Computed values

According to GGA-PBEsol, Ga3As2PO12 [C2] has an average volume per atom of 13.6 Å3/atom.